crystal	system	theory	isotropic ¹¹B hyperfine coupling a [MHz]	axial ¹¹B hyperfine coupling b (A∥ = a + 2b) [MHz]	quadrupole coupling eQVzz/h of ¹¹B [MHz]	net spin on the atom (in its Voronoi cell) [electrons]
hexagonal boron nitride	Be atom occupying a B lattice site next to the N vacancy (Be_B–V_N), at the measured lattice, charge -1, spin 1/2, about C2v symmetry, nucleus: B with 3 N at 1.43 to 1.44 Å, 2.47 Å from the atom with the most spin	PBEsol on HSE06 geometries	3.45	3.80	3.26	0.052